compound  symmetry  case  method  DOS within ~0.2 eV of E<sub>F</sub> [states/eV per atom]
rhombohedral C1 Hf2 Zn1(11-20) slab  R-3m  6.5 Å thick film  DFT (LDA)  0.768
Ag2 Fe1 La5  -  thin (010)-oriented layer, film thickness ~12 Å, plane indexed on the ordered lattice  DFT (LDA)  0.982
B19 WIr(001) slab  -  14.4 Å thick film  LDA (VWN)  0.804
orthorhombic CoSe2  Pnnm  (010) surface, 11.4 Å film  DFT (PBEsol)  0.430